Computed values

[HSE] GaN, H-P pair (H_i–P_N), charge 0, spin 1/2, about Cs symmetry, nucleus: Ga with 3 N at 1.92 to 1.94 Å, 1 H at 2.09 Å and 1 P at 2.24 Å, 2.09 Å from the atom with the most spin (remark: this charge is never the stable one; the isotropic part lacks core polarization): ⁶⁹Ga isotropic hyperfine coupling = 147 MHz, dipolar hyperfine coupling T(⁶⁹Ga) (A∥ = A_iso + 2T) = 11.8 MHz
[DD-PBE0 on HSE06 geometries] InGaZnO4 (space group P2/m), missing In atom (VIn), Ga and Zn ordered in rows, charge -2, spin 1/2, on the In site with 6 O at a mean 2.19 Å, about Cs symmetry, nucleus: Ga with 5 O at 1.87 to 2.17 Å, 4.8 Å from the atom with the most spin, mean of 2 alike (remark: the isotropic part lacks core polarization): ⁶⁹Ga isotropic hyperfine coupling = -2.89 MHz, dipolar hyperfine coupling T(⁶⁹Ga) (A∥ = A_iso + 2T) = 0.21 MHz
[HSE] β-Ga2O3 (space group C2/m), Mn on Ga's site, charge +1, spin 3/2, on the Ga site with 6 O at a mean 2.00 Å, about Cs symmetry, nucleus: Ga with 6 O at 1.92 to 2.13 Å, 3.06 Å from the atom with the most spin, mean of 2 alike (remark: the isotropic part lacks core polarization): ⁶⁹Ga isotropic hyperfine coupling = 17.8 MHz, dipolar hyperfine coupling T(⁶⁹Ga) (A∥ = A_iso + 2T) = 1.18 MHz